Simulation summary

We ran optB86b-vdW on Cd substituting for Au in Nb6RhAu in Pm-3 (1 in 4) and found that its electronic density of states near the Fermi level (within about 0.4 eV) is 1.006 states/eV per atom.
When CaY<sub>3</sub>(11-20) surface in P-6m2 (d<sub>slab</sub> = 5.4 Å) is calculated with DFT (PBEsol), the work function Φ is 2.9 eV.
We ran PET-OMat-S (machine-learned potential) on a cadmium dopant on an aluminum site in Nb<sub>2</sub>Cr<sub>3</sub>Al in R-3m (site fraction 1/4) and found that its energy of substitution is 2.5 eV.
When a neutral Sr-on-Hf antisite in SrHfO3 in R-3c (40-atom cell, from the pure elements) is calculated with r2SCAN+D3(BJ), the E<sub>form</sub> is 9.6 eV.